DFT results

a-In–Ga–Zn–O with cation ratio In:Ga:Zn = 2:1:2, O atom (bonded to 1 In, 1 Ga and 1 Zn; 3.32 Å from the defect) at interstitial H (charge -1; as a hydroxyl; nearest metals Ga at 2.5 Å, Ga at 2.6 Å, Zn at 2.7 Å, Zn at 2.7 Å and Zn at 3.0 Å) / HSE06 on r²SCAN geometries (remark: such values missed their lab check; a learned potential made the glass; it may ionize in a larger cell; metals trap two of the electrons, and in HSE06 such forms are almost never as stable as charge +1; includes a lasting rearrangement of the glass) / electric quadrupole coupling constant C_Q of the O-17 nucleus 6.09 MHz